DFT (PBEsol) run on LiLa2CuO2S2 in P-4m2, -1.6% biaxial strain in the (100) plane finished: static dielectric constant = 18.0
r2SCAN meta-GGA run on Ga5Al3N8 in P3m1 finished: static dielectric constant = 9.2